{"compound": "K2AuCuSe2", "space_group": "C2/m", "method": "PBEsol", "lowest optical phonon at the zone centre (negative if imaginary) [cm⁻¹]": 22.95, "mean electronic relative permittivity": 5.543, "long-wavelength refractive index (mean over directions)": 2.354}
{"compound": "CdBe2S2Se", "space_group": "Imm2", "system": "-1.6% uniaxial strain along [100]", "method": "DD-r2SCANH", "theoretical band gap [eV]": 2.99}
{"compound": "D022 niobium trialuminide", "method": "HSEsol", "density of states within about 0.2 eV of the Fermi level [states/eV per atom]": 0.074}
{"compound": "NiCu2", "space_group": "P-3m1", "method": "vdW-DF2", "remark": "doubtful: the result may have an error that comes from the set-up or the analysis; without LO-TO splitting", "top optical phonon [cm-1]": 238}